* CaHe2ZrF6 (Fm-3m, no. 225): HSE energy of formation -3.22 eV per atom
* SnGe4Si7 (Cm, no. 8), Ge-site Al (site 3 of 4), 1 out of 12: rev-vdW-DF2 (remark: doubtful: it includes the strain energy of another functional's geometry) substitution energy 0.20 eV
* manganese cobalt antimonide (Mn2CoSb) (F-43m, no. 216), (110) slab, 8.3 Å thick film: HSE03 (remark: doubtful) work function 4.39 eV
* copper tungsten oxide (CuWO4) (P2_1/c, no. 14), (001) slab, 7.9 Å thick film: N12 (remark: not the ground state) electron affinity 6.63 eV
* hafnium nickel germanide (HfNiGe2) (P4/nmm, no. 129), (100) slab, 7.6 Å thick film: GGA-PBEsol surface energy 1.79 J/m²
* vanadium ruthenium germanide (V2Ru3Ge2) (R3m, no. 160), (11-20) slab, 6.2 Å thick film: r²SCAN density of states within about 0.2 eV of the Fermi level 0.687 states/eV per atom
* GeCr2VSeS5 (P1, no. 1): GGA-PBEsol energy of formation -0.61 eV per atom
* (101) tetragonal TlS surface (I4/mcm, no. 140), 7.7 Å thick film: SCAN electron affinity 3.76 eV
* Mg2Cd2Hg4Te7Se (I4mm, no. 107): mBEEF (remark: doubtful: it includes the strain energy of another functional's geometry) energy of mixing from MgCdHg2Te4 and MgCdHg2Se4 in the P4mm structure 25.95 meV/atom
* Ir-Rh-Zn compound IrRh6Zn (P4/mmm, no. 123): GGA-PBEsol density of states within about 0.4 eV of the Fermi level 1.047 states/eV per atom
* yttrium silver zirconium sulfide (YAgZrS4) (Imma, no. 74): vdW-DF hole mass (harmonic mean over directions) 0.426 m_e
* barium hafnium titanium oxide (Ba3HfTi2O9) (P-3m1, no. 164), Ti-site Ni, 1 out of 4: r²SCAN+rVV10 substitution energy 8.47 eV
* magnesium scandium carbide (Mg2Sc6C) (Fm-3m, no. 225), neutral Sc monovacancy, 36-atom cell, chemical potentials of the pure elements: TM (remark: doubtful: it includes the strain energy of another functional's geometry) defect formation energy 2.58 eV
* Ag-In-Sn compound AgInSn (F-43m, no. 216), (110) slab, 7.0 Å thick film: r²SCAN surface energy 0.61 J/m²
* barium indium telluride (BaIn2Te4) (P4/nbm, no. 125), (101) slab, 8.1 Å thick film: vdW-DF3-opt2 ionization potential 5.34 eV
* Ti-Co compound Ti4Co3 (P6_3/m, no. 176), (0001) slab, 10.5 Å thick film: r²SCAN work function 4.00 eV